Calculated properties

compound & space group & functional & ΔH$_f$ [eV per atom] \\
\hline
GdFeB$_4$ & #55 & r²SCAN & -0.55 \\